| Crystal | System | Method | Result |
|---|---|---|---|
| adsorbed SiH₃SiH₂ on Ir(111) with preadsorbed F at 13.6 atoms/nm² | cell cross-section 1.03 nm^2 | rev-vdW-DF2 | shortest Si–Ir bond length between adsorbate and surface 2.50 angstrom; shortest H–Ir bond length between adsorbate and surface 1.68 angstrom; maximum Si-H bond length within the adsorbate 1.67 angstrom; Si–Si bond length in the adsorbate 2.34 angstrom |
| SiHI adsorbed on Si-terminated IrSi(011) (axes b < a < c) | - | rev-vdW-DF2 | shortest Si–Ir bond length between adsorbate and surface 2.33 angstrom; shortest I–Si bond length between adsorbate and surface 2.77 angstrom; Si–H bond length in the adsorbate 1.50 angstrom; Si–I bond length in the adsorbate 2.64 angstrom |